DFT results

VMo2Mn5B2 (space group P4/mbm) by r2SCAN meta-GGA → V-site Vzz -1.77 ×10²¹ V/m², electric field gradient asymmetry η at the vanadium nucleus 0.00, magnitude of e²qQ/h at the V site 2.23 MHz, max. NQR freq. (V) 0.477 MHz, Mo-site Vzz -3.60 ×10²¹ V/m², electric field gradient asymmetry η at the molybdenum nucleus 0.85
rhombohedral RbCo2SnCl8 (space group R-3, no. 148) by r²SCAN+U+rVV10 → nearest-neighbour bond length d(Co–Cl) 2.20 angstrom, nearest-neighbour bond length d(Sn–Cl) 2.62 angstrom, nearest-neighbour bond length d(Rb–Cl) 3.62 angstrom
triclinic Co2Fe3P6TeO24 (space group P1, no. 1) by r²SCAN+U → E_above_hull 45 meV/atom, density 3.70 g/cm^3, ΔEf with SOC -2.049 eV per atom
hexagonal Sc4AlN2S (space group P-6m2, no. 187) by r2SCAN meta-GGA → σ_abs/V for a small spherical nanoparticle in water at λ = 400–700 nm 21 μm²/μm³, σ_abs/V for a small spherical nanoparticle in water at λ = 700–1350 nm 8.4 μm²/μm³